1. AgMg₂InSe₄ (silver magnesium indium selenide) [Cm, No. 8], v_Mg defect, site 2a at 0.23 0 0.58: r2SCAN+rVV10 with HSE06 band edges transition level above valence band (0/-1) 0.09 eV, transition level below conduction band (0/-1) 1.07 eV, transition level above valence band (-1/-2) 0.92 eV, transition level below conduction band (-1/-2) 0.24 eV
2. Cd₃O₂S [Cc, No. 9], In_Cd defect, site 4a at 0 0.08 0, in the growth that favours it most: r2SCAN with HSE06 band edges (remark: further charges may be stable; Its formation energy is below zero at every Fermi level, so either the crystal takes up this defect in bulk, or a competing phase that would limit it isn't listed) formation energy with Fermi level in mid gap -0.90 eV